Simulation summary

Compound	Space group	Theory	Result
TbPdGa	Pnma	r2SCAN meta-GGA	interband ε2 (3 eV) 9.1; interband ε2 (5 eV) 8.4
rocksalt GdTe	-	r²SCAN+rVV10	sizes of spin moments (with spin-orbit coupling, Gd) 7.12 μB
KAc2NbO6	#12	r2SCAN meta-GGA	volume 17 Å³ per atom
Ba8Ca	#139	r2SCAN meta-GGA	nearest neighbours (Ba–Ba) 4.37 Å; nearest neighbours (Ba–Ca) 4.40 Å